First-principles data

According to PBEsol on HSE06 geometries, Si-site Mn (MnSi) in 4H-SiC (4H polytype, charge +1, spin 1, on the hexagonal site of Si, about C3v symmetry, nucleus: C with 3 Si at 1.90 Å and 1 Mn at 1.92 Å, 1.92 Å from the atom with the most spin, mean of 4 alike) (remark: may be spin-contaminated) has an isotropic ¹³C hyperfine coupling constant of -13.6 MHz, an axial component b of the carbon-13 hyperfine tensor (A∥ = a + 2b) of -1.64 MHz and a net spin within the atom's Voronoi cell of -0.037 electrons.